Computed values

crystal, case, method, length of the new Zr-O bond in the product [Å]
hydroxylated m-ZrO2(-111) (4.5 bridging OH nm⁻²), "reaction O-H* + Zr(MeCp)2Me(OMe) → O-Zr(MeCp)2(OMe)* + CH4 (first ligand exchange), simulation cell of area 1.33 nm²", r²SCAN+rVV10, 1.91
hydroxylated h-La2O3(0001) with 10.0 OH/nm², "reaction O-ZrCl3* + H2O → O-ZrCl2(OH)* + HCl (co-reactant's ligand exchange; following O-H* + ZrCl4 → O-ZrCl3* + HCl; the grafted Zr is bonded to one O and two OH of the surface), surface supercell of 1.20 nm²", r²SCAN+rVV10, 2.07
α-cristobalite SiO2(101) with a single-silanol density of 4.9 nm⁻², "reaction Ge-O-H* + ZrCl4 → Ge-O-ZrCl3* + HCl (next cycle's ligand exchange; following O-H* + GeCl4 → O-GeCl3* + HCl and then O-GeCl3* + H2O → O-GeCl2(OH)* + HCl and then O-GeCl2(OH)* + H2O → O-GeCl(OH)2* + HCl and then O-GeCl(OH)2* + H2O → O-Ge(OH)3* + HCl; the grafted Ge is bonded to one O of the surface), simulation cell of area 1.63 nm²", r²SCAN+rVV10, 1.93